## IGZO [P2/m], hafnium–aluminum defect pair (HfIn–AlGa), Ga and Zn ordered in rows, charge +1, on the In site with 6 O at 2.17 to 2.23 Å, atom: O with 1 Al at 1.81 Å, 2 Zn at 2.01 to 2.02 Å and 1 Hf at 2.34 Å, 1.8 Å from the defect
HSE06 ΔSCF on r2SCAN geometries results
remark: such values missed their lab check
O 1s core-level shift relative to the same site in the perfect crystal: 0.38 eV
O 1s core-level binding energy shift relative to the average over O sites in the perfect crystal: 0.44 eV